Calculated properties

formula, system, method, shortest distance from the molecule's Mo to the surface's Mo [Å]
bare Mo(110), "MoO2Cl2 adsorbed on a full inhibitor layer of acetic acid (bound by AcOH → C2H3O* + O* + ½ H2; 3.9 per nm²), 1.54 nm² cell", r2SCAN+rVV10, 2.70